Simulation summary

r2SCAN gives the Ir_{Co} defect in hexagonal MnCoGe in No. 194 (substituted fraction x = 1/12) an a-axis length of 4.088 Å, a unit-cell edge length c of 5.359 Å, an average bond length at the dopant site (11 nearest neighbors) of 2.657 Å and a per-atom volume change ΔV/V0 of 1.603 %.